Computed values

Calculations on Zr2ReTc3 (Cmcm) with r2SCAN yield an enthalpy of formation of -0.37 eV/atom.

With r2SCAN, we obtain for BaTlGa (P63mc) an enthalpy of formation of -0.47 eV/atom.

Calculations on tetragonal O4SiTl4 (P4_2/n) with r2SCAN yield an enthalpy of formation of -1.47 eV/atom.

With r2SCAN, we obtain for tetragonal FH2Li3Pd2 (I4/mmm) an enthalpy of formation of -1.00 eV/atom.

Calculations on Ca3Co2O6 (C2/m) with r2SCAN yield an enthalpy of formation of -2.27 eV/atom.

With r²SCAN+rVV10, we obtain for tetragonal CdCuSbSe4 (I-4) an enthalpy of formation of -0.30 eV/atom.

With r2SCAN, we obtain for trigonal AcAlHIn (P3m1) an enthalpy of formation of -0.56 eV/atom.

Calculations on triclinic AsRbSe2 (P-1) with r²SCAN+rVV10 yield an enthalpy of formation of -0.69 eV/atom.

Calculations on triclinic LaLiO8W2 (P1) with r2SCAN yield an enthalpy of formation of -2.73 eV/atom.

Calculations on BaAgCu3S3 (Cmcm) with r2SCAN yield an enthalpy of formation of -0.72 eV/atom.

With r2SCAN, we obtain for orthorhombic CHPO (Pmn2_1) an enthalpy of formation of -0.69 eV/atom.

With PBEsol, we obtain for rhombohedral AlH6KNa2 (R3) an enthalpy of formation of -0.22 eV/atom.

In the lab, Al3Ta (I4/mmm) shows a formation enthalpy of -26.1 kcal/mol (298 K). With r2SCAN, we obtain for D022 Al3Ta an enthalpy of formation of -0.37 eV/atom.

Calculations on triclinic Al3BS6 (P1) with r2SCAN yield an enthalpy of formation of -0.99 eV/atom.

Calculations on Tl2CdAs2Te5 (P3m1) with r2SCAN yield an enthalpy of formation of -0.18 eV/atom.

Calculations on rhombohedral NbO6ScZn2 (R3) with r2SCAN yield an enthalpy of formation of -2.62 eV/atom.

With PBEsol, we obtain for cubic Au4Li3Sn (Im-3m) an enthalpy of formation of -0.43 eV/atom.

With r²SCAN+rVV10, we obtain for monoclinic BBr4Na (P2_1/m) an enthalpy of formation of -0.95 eV/atom.

With r2SCAN, we obtain for cubic Hg3Th (Pm-3m) an enthalpy of formation of -0.23 eV/atom.

Calculations on LaRh2Ga2 (P4/nmm) with r2SCAN yield an enthalpy of formation of -0.89 eV/atom.

Calculations on tetragonal In2Pd2Sr (P4/nmm) with PBEsol yield an enthalpy of formation of -0.61 eV/atom.

As measured, SeSn (Pnma) has a formation enthalpy of -88.6 kJ/mol. Calculations on rock-salt SeSn (Fm-3m) with r²SCAN+rVV10 yield an enthalpy of formation of -0.44 eV/atom.

Calculations on monoclinic CaO6SrTe2 (P2_1/c) with r2SCAN yield an enthalpy of formation of -2.09 eV/atom.

With r²SCAN+rVV10, we obtain for tetragonal F6Na2Sn (I4/m) an enthalpy of formation of -2.92 eV/atom.